- Ba6CoSc2Ta3O18 (P-6m2), (10-13) surface, NSP calculation: r²SCAN+rVV10 (remark: may be polar) surface energy 1.70 J/m²
- PdCu5Zn6 (P-3m1), (11-20) surface: DFT (r2SCAN) surface energy 1.34 J/m²
- CdSiSb2 (I-42d), (110) surface: DFT (r2SCAN) surface energy 0.50 J/m²
- Cs2PbF6 (P-3m1), (01-12) surface: DFT (r2SCAN) surface energy 0.17 J/m²
- Sc6O5N (P-3m1), (01-13) surface: DFT (r2SCAN) surface energy 1.25 J/m²
- ZnGa2GeP4 (I-4), (102) surface: DFT (r2SCAN) surface energy 0.91 J/m²
- SrAg4Au (P-6m2), (11-21) surface: DFT (PBEsol) surface energy 0.91 J/m²
- Pd3Pt2In3 (Cmmm), (110) surface: DFT (r2SCAN) surface energy 1.30 J/m²
- Mg2AlTaN4 (Pmn2_1), (230) surface: DFT (r2SCAN) surface energy 1.56 J/m²
- LiGa6Si (R-3m), (01-15) surface: r²SCAN+rVV10 surface energy 1.09 J/m²
- MgCdSn2P4 (I-4), (105) surface: r²SCAN+rVV10 (remark: may be polar) surface energy 1.02 J/m²
- Cs2LuGaO4 (Cc), (110) surface: DFT (r2SCAN) surface energy 0.50 J/m²